PBEsol predicts that YScAs in P4/nmm has a formation energy of -1.11 eV/atom.
r²SCAN gives TiNi5 in Cmmm a formation energy of -0.26 eV/atom.
r²SCAN predicts that YSc3O8 in Cm has a formation energy of -3.15 eV/atom.
SevenNet-0 (machine-learned potential) gives Lu2RuAgC in P4/mmm a formation energy of -0.39 eV/atom.
LDA+SOC predicts that monoclinic BaThRbCsS4 in P2/m (remark: doubtful: it includes the strain energy of another functional's geometry) has a formation energy of -1.88 eV/atom.
PET-OMAD-S+D3(BJ) (machine-learned potential) gives stannite CdCu2SiTe4 a formation energy of -0.03 eV/atom.
HSE06 predicts that In3Te2S2 in C2/m has a formation energy of -0.43 eV/atom.
SOGGA predicts that Ta4SbAs7 in P1 (remark: doubtful: it includes the strain energy of another functional's geometry) has a formation energy of -0.48 eV/atom.
r²SCAN gives tetragonal TiGeO4 in I-4m2 a formation energy of -2.52 eV/atom.
HSE06 gives tetragonal Ni8MoCr in P4/m a formation energy of 0.28 eV/atom.
PET-OMAD-S+D3(BJ) (machine-learned potential) predicts that orthorhombic copper(I) dicyanamide in Cmcm has a formation energy of 0.33 eV/atom.
optB86b-vdW predicts that BaB2SiS6 in P1 (remark: doubtful: it includes the strain energy of another functional's geometry) has a formation energy of -1.06 eV/atom.